Simulation summary

amorphous InGaZnO4 (cooled at 3 K/ps), O atom (bonded to 2 In and 1 Zn at 1.97 to 2.14 Å), defect-free, quenched sample 7 by LAK on r²SCAN geometries (remark: such values missed their lab check; a learned potential made the glass; the sign means little, as η is near 1) => ¹⁷O C_Q -3.55 MHz